First-principles data

| Compound | Case | Functional | Remark | log₁₀ of the forward reaction rate (s⁻¹) including zero-point energy at 125 °C | log₁₀ of the forward reaction rate (s⁻¹) including zero-point energy at 400 °C |
|---|---|---|---|---|---|
| vacant O site near the boundary between a nitrided SiO2 film and the polar faces of the 4H polytype of SiC | 0.6 Å into the amorphous SiO2 from interface 2, the C face, (000-1), of 4H-SiC against nitrided SiO2, total charge 0, reaction: Si-C + H2 → Si-H + H-C | HISS + transition-state theory with a kT/h prefactor | one path at one site in one model; the reactants have a lower arrangement; not checked against measurements | -12.8 | -2.1 |